Calculated properties

Calculations on an O atom (in a molecule with no bond to the surface; bonded to C and Si) of intact adsorbed Si(nPr)(OMe)3 on OH-terminated amorphous SiO2 (4.1 OH nm⁻²) (adsorbed at a surface density of 0.69 × 10¹⁴ per cm²) with HSE06 ΔSCF on r2SCAN+rVV10 geometries (remark: its lab check passed, but had no case like this; one small patch, and a learned potential made the glass; the surface is metastable, as it has a lower form) yield an EB(O 1s) (adsorbate-free surface E_vac = 0, calibrated to one experimental line) of 537.86 eV and an oxygen 1s core-electron binding energy shift (ΔCEBE) from the same level in the substrate of -0.31 eV. With r2SCAN ΔSCF on r2SCAN+rVV10 geometries, we obtain for a surface O atom (bonded to H and Al, and to Ti of the adsorbate; 0.7 Å below the adsorbate-free surface's top heavy atom) beside intact adsorbed TiI4 on OH-terminated amorphous Al2O3 (7.2 OH nm⁻²) (adsorbed at a surface density of 0.90 × 10¹⁴ per cm²) (remark: its lab check passed, but had no case like this; one small patch, and a learned potential made the glass; the surface is metastable, as it has a lower form; partly dissociated, with a bond stretched by over 18%; a bond of the surface opens) an EB(O 1s) (adsorbate-free surface E_vac = 0, calibrated to one experimental line) of 536.65 eV, an oxygen 1s core-electron binding energy shift (ΔCEBE) from the same level in the substrate of 0.62 eV, an O 1s XPS shift due to initial-state effects, measured from the substrate's own peak of 0.82 eV and a screening component of the substrate-referenced oxygen 1s binding-energy shift of -0.20 eV.